Computed values

With HSE, we obtain for In2B3N5 (I-4m2) (at 2 GPa) a calculated band gap of 1.7 eV.